crystal; space group; functional; bulk modulus B0 [GPa]
orthorhombic TiNbCu₄; Immm; r2SCAN; 166